DFT results

At the r²SCAN level, InCoFe₂N (P4/mmm) shows an avg. Bader vol. (Fe) of 10.9 Å3, an avg. Bader vol. (Co) of 11.2 Å3, an avg. Bader vol. (In) of 16.6 Å3 and an avg. Bader vol. (N) of 8.6 Å3.
According to r2SCAN+rVV10, NpSb₂ (Cmce) has an avg. Bader vol. (Np) of 23.0 Å3 and an avg. Bader vol. (Sb) of 30.8 Å3.
At the r2SCAN+U+rVV10 level, VCdKCl₆ (Cc) shows an avg. Bader vol. (K) of 21.5 Å3, an avg. Bader vol. (Cd) of 15.9 Å3, an avg. Bader vol. (V) of 9.4 Å3 and an avg. Bader vol. (Cl) of 32.1 Å3.
According to r²SCAN, Au₈CaSb₃ (P1) has an avg. Bader vol. (Ca) of 13.5 Å3, an avg. Bader vol. (Au) of 21.0 Å3 and an avg. Bader vol. (Sb) of 23.1 Å3.
According to r²SCAN, Pt₃TiSc₂ (Immm) has an avg. Bader vol. (Sc) of 10.6 Å3, an avg. Bader vol. (Ti) of 9.0 Å3 and an avg. Bader vol. (Pt) of 25.0 Å3.
At the r²SCAN level, Cu₄La₃Sb₄O₂ (I4/mmm) shows an avg. Bader vol. (La) of 21.4 Å3, an avg. Bader vol. (Cu) of 15.5 Å3, an avg. Bader vol. (Sb) of 29.4 Å3 and an avg. Bader vol. (O) of 13.9 Å3.
At the r²SCAN level, bcc In shows an avg. Bader vol. (In) of 26.6 Å3.
At the r²SCAN level, BiInAg₄ (F-43m) shows an avg. Bader vol. (Ag) of 18.8 Å3, an avg. Bader vol. (In) of 22.8 Å3 and an avg. Bader vol. (Bi) of 27.2 Å3.